When YNiGe2 (Cmcm, #63) (+3% biaxial strain in the (010) plane) is calculated with AM05, the mean density of states in a window of roughly ±0.2 eV centred on E_F is 0.406 states/eV per atom.

We ran LDA (VWN) on LiBC (P63/mmc, #194) and found that its m_e* is 0.18 mₑ.